Simulation summary

1. orthorhombic strontium copper oxide Sr2Cu3O5(001) surface (Immm), Cu termination above O and, on the other side, SrO termination above CuO: r²SCAN filled surface states above valence top 0.16 eV, mean tensile surface stress averaged over directions -0.1 N/m
2. triclinic KAlH4P4O14(010) surface (P-1), half a layer of KH2 termination above O: r²SCAN+rVV10 filled surface states above valence top 0.16 eV, tensile surface stress averaged over directions 0.0 N/m
3. trigonal LaCrTeO6(0001) surface (P-31c), half a layer of La termination above 3 O: r²SCAN+U filled surface states above valence top 0.44 eV, empty surface states below conduction bottom 0.43 eV, tensile surface stress averaged over directions -1.5 N/m
4. monoclinic silver bismuth oxide Ag5BiO4(10-1) surface (P21/c), half a layer of Ag termination above O, O, Ag2Bi, Ag2O4, Ag2Bi, O, O, 4 Ag and O: r²SCAN filled surface states above valence top 0.11 eV, empty surface states below conduction bottom 0.80 eV, tensile surface stress averaged over directions 1.2 N/m